ClF3 adsorbed on H-terminated Si(100)-(2×1) with one H per dimer atom, coverage 0.85 per nm², intact by r²SCAN+rVV10 (remark: at best metastable, as a reacted form is lower in r2SCAN+rVV10) => Bader charge on the adsorbate (net, positive for electron loss) -0.28 e, ΔE_vac on adsorption 0.52 eV
AlHCl2 adsorbed on the Al/Sc-terminated Al3Sc(111) surface by optB88-vdW//rev-vdW-DF2 (remark: the same calculation in rev-vdW-DF2 missed its lab check) => binding energy to the surface (negative if bound) -1.73 eV, formation energy referenced to solid Al and gas-phase HCl and H2 -3.64 eV
antipolar o-ZrO2 (Pbca) with 3.12% Sr cation substitution compensated by 1.56% vacancies on the O sublattice, clamped to the polar phase's (001) plane at +2% biaxial strain, in its own lowest orientation, one quasi-random Zr31SrO63 cell by r²SCAN (remark: not checked against measurements) => min(apc, bpc, cpc) 4.982 Å, median of the three pseudocubic lattice parameters 5.179 Å, maximum pseudocubic lattice parameter 5.403 Å
CH-covered Mo(321), 1.11 nm² cell by optB88-vdW//rev-vdW-DF2 => mean reaction energy per adsorbate for forming the adlayer from CH4(g) and H2(g), at 0.9 nm⁻² 0.47 eV, mean reaction energy per adsorbate for forming the adlayer from CH4(g) and H2(g), at 3.6 nm⁻² 0.41 eV, mean reaction energy per adsorbate for forming the adlayer from CH4(g) and H2(g), at 5.4 nm⁻² 0.39 eV, mean reaction energy per adsorbate for forming the adlayer from CH4(g) and H2(g), at 7.2 nm⁻² 0.46 eV
Al0.67Sc0.33N (wurtzite), B content 16.7% of cation sites, stress-free, one quasi-random Al24Sc16B8N48 cell, single domain by DFT-LDA (remark: not checked against measurements) => elastic tensor component C11 291 GPa, elastic tensor component C12 159 GPa, elastic tensor component C13 134 GPa, elastic tensor component C33 187 GPa, elastic tensor component C44 97 GPa
polar orthorhombic (Pca21) ZrO2 with Co on 3.12% of the cation sites and compensating vacancies on 1.56% of the O sites, stress-free, one quasi-random Zr31CoO63 cell by r²SCAN+rVV10 (remark: not checked against measurements) => Hill average of the bulk modulus, KH 203 GPa, Hill-averaged shear modulus 101 GPa
HfZrO4 (space group Pc), interstitial H next to interstitial O, polar orthorhombic phase, Hf and Zr in alternate (001) planes, charge +1, at a 3-fold site of O, C1 symmetry, local vibrational mode: the 4th highest of 4, a bend or wag of H across its bond to O by r²SCAN (remark: may lie within the host's longitudinal optical band) => kinetic energy distribution (KED) fraction for the H atom in the defect 0.82, fraction of the mode's kinetic energy on one O atom 0.97 Å from the defect H atom 0.03
pseudomorphic molybdenum on tungsten (110) by RPBE (remark: the same calculation in r2SCAN+rVV10 missed its lab check on wetting) => energy per atom to add ML 1, referenced to strain-free bulk metal (negative if wetting) -0.19 eV, energy cost per atom of growing monolayer 2 from strain-free bulk metal -0.01 eV, energy cost per atom of growing monolayer 3 from strain-free bulk metal -0.02 eV, Δγ = (EML/sub − E_sub − N E_bulk)/A -0.41 J m-2, average energy per atom to desorb the whole first monolayer as free atoms 5.84 eV, energy per atom for the first ML to go subsurface, under the outermost substrate layer 0.16 eV
CH3C(CH3)C(CH3)CH3(a) → CH3C(CH2)C(CH3)CH3(a) + H(a) on the (110) face of CsCl-prototype RuSi terminated by both Ru and Si by harmonic transition-state theory on optB88-vdW//rev-vdW-DF2 (remark: the same calculation in rev-vdW-DF2 missed its lab check on barriers) => log₁₀ of the forward rate constant kf (s⁻¹) at 200 °C 3.9, log₁₀ of the forward rate constant kf (s⁻¹) at 300 °C 5.5, log₁₀ of the forward rate constant kf (s⁻¹) at 400 °C 6.6, log10 of the reverse rate coefficient in s⁻¹ per surface site at 300 °C, for unit coverages of the reacting species 6.3, log10 of the fraction of gas-phase collisions with the surface that lead to reaction at 300 °C -7.0
gas-phase dissociative electron attachment e⁻ + GeH3Ph → GeH3 + Ph⁻ by B2GP-PLYP-D3(BJ)//ωB97X-D3(BJ) (remark: not checked against measurements) => thermochemical threshold at 0 K 2.75 eV
La_Hf–V_O pair at the 180° (100) DW in polar o-phase HfO2 (Pca2_1), with the tetragonal pattern kept and the polar layers in register, charge +1, defect at (0, 0, 0) and (0.25, -0.25, 0.25) of the non-polar parent's cell, 3-fold O site, one defect per 51 Å² of wall, wall moving with oxygen staying in its cation tetrahedron by PBEsol on r²SCAN+rVV10 geometries (remark: not checked against measurements; depends on the cell's width) => energy barrier for moving the defect-free domain wall over the same wall area 0.321 eV
hydroxylated m-ZrO2(-111) with 4.5 bridging OH/nm², trimethoxy(propyl)silane adsorbed, 1.33 nm² cell by transition-state theory on optB88-vdW//r²SCAN+rVV10 (remark: not checked against measurements; includes a rearrangement of the surface) => Arrhenius Ea for molecular desorption at 250 °C 1.93 eV, log10(k_des/s⁻¹) for molecular desorption at 150 °C 0.6, log10(k_des/s⁻¹) for molecular desorption at 250 °C 5.0, log10(k_des/s⁻¹) for molecular desorption at 350 °C 8.0, log10(k_des/s⁻¹) for molecular desorption at 450 °C 10.1
5-layer stack of GaS in AbbA BccB CaaC AbbA BccB stacking, sites lettered from the bottom, anions in capitals by optB86b-vdW (remark: not checked against measurements) => E_VBM − E_vac (top side) -5.873 eV, CBM vs. vacuum (top surface) -4.150 eV
amorphous Al2O3 bearing 7.2 OH groups per square nanometer, C atom (in C12H33HfN4; bonded to 3 H and C; 1.1 Å above the adsorbate-free surface's top heavy atom) of reacted Hf(NEtMe)4 (turned into C12H33HfN4 (with H from the slab, on O)), coverage 0.45 per nm² by HSE06 ΔSCF on r²SCAN+rVV10 geometries (remark: not checked against measurements; one small patch, and a learned potential made the glass; the surface is metastable, as it has a lower form; other products may be lower) => C 1s CLS (ref.: C bonded to 3 H and 1 C in gaseous Hf(NMeEt)4) 0.37 eV
gaseous GaMe2Et⁻, doublet, anion of: ethyldimethylgallium by ωB97X-D3(BJ) (remark: the ion is at best metastable) => net Hirshfeld charge on the Ga atom 0.03 e, Hirshfeld fragment charge per coordinated methyl group -0.34 e, total Hirshfeld charge of the C₂H₅ ligand -0.35 e, spin population (Hirshfeld) of the gallium atom 0.74, Hirshfeld spin on each CH₃ ligand 0.09, Hirshfeld spin population on the ethyl ligand 0.09
a-InGaZnO (In:Ga:Zn = 1:4:1), Ga atom (bonded to 5 O; 3.36 Å from the defect) at interstitial H (charge -1; as H on metal; nearest metals Ga at 1.5 Å, Zn at 1.7 Å, Ga at 2.9 Å, Ga at 3.3 Å and Ga at 3.4 Å) by HSE06 on r²SCAN geometries (remark: such values missed their lab check; a learned potential made the glass; usually not the lowest form at this charge) => C_Q(⁷¹Ga) 12.2 MHz